| Compound | Space group | Case | Functional | Remark | Result |
|---|---|---|---|---|---|
| pristine (111) facet of Rh | - | ordered monolayer of the amine C10H6F17N (R-NH2 → RNH2*, R = 1H,1H,2H,2H-perfluorodecyl), packing density 2.68 molecules/nm², 1 per supercell | rev-vdW-DF2 | this kind of calculation missed its lab check; such changes were mostly too negative | change in work function on coating -1.42 eV |
| the gas-phase ligand exchange Ni(CH2CHCH2)Cp + SiCl(CH3)3 → NiCpCl + Si(CH2CHCH2)(CH3)3 | - | - | transition-state theory with Eckart tunneling on ωB97M-V//ωB97X-D3(BJ) | not checked against measurements; needs a change of spin, so may be far slower; a path in another spin may be far faster | log10 of the reaction probability per collision (100 °C, triplet path, high-pressure limit) -25.7; log10 of the reaction probability per collision (200 °C, triplet path, high-pressure limit) -21.4; log10 of the reaction probability per collision (300 °C, triplet path, high-pressure limit) -18.6; log10 of the reaction probability per collision (400 °C, triplet path, high-pressure limit) -16.6 |
| monoclinic ZrO2 | P2_1/c, #14 | nearest-neighbor Cl_{O}–F_{i} pair, charge -1, spin 1/2, on the O site with 3 Zr at a mean 2.09 Å, about C1 symmetry, nucleus: Zr with 7 O at 2.06 to 2.28 Å, 3.16 Å from the atom with the most spin | r2SCAN on HSE06 geometries | hardly checked against measurements for such a metal; much of the isotropic part may be the PAW potential's error; the isotropic part is numerically unsure by about 3 MHz; the orbital term is left out, and may be large; the isotropic part lacks core polarization; in a test radical the isotropic part was over 25% off the all-electron value | isotropic ⁹¹Zr hyperfine coupling a 24.5 MHz |
| pristine Ru(0001) slab | - | gain peak (mostly the bend of CH bonded to two C, Pt and Ru; the lower in wavenumber of 2 such) in the infrared difference spectrum (after less before, reacting groups only, field normal to the surface, 20 cm-1 line width) of the step Pt(MeCp)Me3 → C9H15Pt* + H* (Pt(MeCp)Me3 dissociates at a C-H bond of the ring's methyl), 1.0 nm² per periodic cell | r2SCAN+rVV10 | such values missed their lab check in r2SCAN+rVV10; the product may have lower forms | harmonic wavenumber 1316 cm-1 |